Calculated properties

[B3PW91] AlBi3Mo4N12 in C2: theoretical E_g^dir = 2.182 eV